Calculated properties

crystal & case & theory & remark & result \\
\hline
gas-phase abstraction Hf(N(CH3)2)4 + H → Hf(CH3NCH2)(N(CH3)2)3 + H2 & - & ωB97X-D3(BJ) & - & Hirshfeld charge on the Hf in the first product 0.71 e; H-H distance (new bond in the second product) 0.76 Å; H-H Mayer bond order (new bond in the second product) 1.00 \\
pristine aluminum (111) substrate & Si atom (bonded to 2 H and 2 Cl, and to Al of the surface) of intact adsorbed SiH2Cl2, areal coverage of 0.91 per square nanometer & r2SCAN ΔSCF on r2SCAN+rVV10 geometries & not checked against measurements; partly dissociated, with a bond stretched by over 18%; at best metastable, as a reacted form is lower & core-level Si 2p3/2 binding-energy shift (relative to Si bonded to 2 H and 2 Cl in gaseous SiH2Cl2, after adding the adsorbate-free surface's work function) -4.46 eV; initial-state part of the Si 2p3/2 shift (relative to Si bonded to 2 H and 2 Cl in gaseous SiH2Cl2, after adding the adsorbate-free surface's work function) -1.36 eV; final-state (screening) part of the Si 2p3/2 shift (relative to Si bonded to 2 H and 2 Cl in gaseous SiH2Cl2, after adding the adsorbate-free surface's work function) -3.10 eV \\
gaseous GeH2(vinyl) & name: dihydrido(vinyl)germanium & r2SCAN-D4//ωB97X-D3(BJ) & not checked against measurements & vertical ionization energy 7.95 eV; adiabatic ionization energy 7.27 eV; vertical electron affinity 0.94 eV; adiabatic electron affinity 1.52 eV; anion vertical detachment energy 2.03 eV \\
the reaction SiCl(CH3)2* → Si(CH3)2* + Cl* on W(110) & - & harmonic transition-state theory on rev-vdW-DF2 & this method missed its lab check on barriers & log10 of the forward rate constant in s⁻¹ (200 °C) 12.2; log10 of the forward rate constant in s⁻¹ (300 °C) 12.3; log10 of the forward rate constant in s⁻¹ (400 °C) 12.3; log10 of the backward rate constant in s⁻¹ (300 °C, per site at unit coverages) 5.7 \\
amorphous InGaZnO4 of low density (5.53 g/cm³) & 13 O atoms (those within 4 Å of the defect) at an O vacancy holding one H (charge +1; as H on metal; the missing O was bonded to 4 In; nearest metals In at 2.2 Å, In at 2.3 Å, In at 2.5 Å, In at 2.5 Å and Ga at 3.5 Å) & r²SCAN & not checked against measurements; a learned potential made the glass; without the cell's charged background, about 0.2 eV higher per unit of positive charge & mean initial-state O 1s binding-energy shift (relative to the same atoms without the defect) 0.19 eV \\
Ti(NH₃)F₄(a) → Ti(NH₂)F₄(a) + H(a) on TiN(100)-N/Ti & - & harmonic transition-state theory on rev-vdW-DF2 & this method missed its lab check on barriers & log10 of the forward rate constant in s⁻¹ (200 °C) -2.0; log10 of the forward rate constant in s⁻¹ (300 °C) 0.3; log10 of the forward rate constant in s⁻¹ (400 °C) 2.0; log10 of the backward rate constant in s⁻¹ (300 °C, per site at unit coverages) 4.3 \\
amorphous In-Zn oxide (In:Zn = 1:3) & O atom (bonded to 1 In and 3 Zn; 3.06 Å from the defect) at interstitial H (charge +1; as a hydroxyl; nearest metals Zn at 2.5 Å, Zn at 2.5 Å, Zn at 2.6 Å, Zn at 2.6 Å and Zn at 2.6 Å) & LAK on r2SCAN geometries & such values missed their lab check; a learned potential made the glass; includes a lasting rearrangement of the glass & quadrupole coupling C_Q of ¹⁷O 2.53 MHz \\
amorphous InGaZnO_x (In/Ga/Zn molar ratio 1/3/2) & Ga atom (bonded to 5 O; 2.42 Å from the defect) at an O vacancy holding two H (charge +2; as one H on metal and a hydroxyl; the missing O was bonded to 1 In, 1 Ga and 2 Zn; nearest metals Ga at 1.7 Å, Zn at 2.1 Å, Zn at 2.3 Å, In at 2.8 Å and Ga at 3.5 Å) & LAK on r2SCAN geometries & such values missed their lab check; a learned potential made the glass; the sign means little, as η is near 1 & quadrupole coupling C_Q of ⁷¹Ga -7.1 MHz \\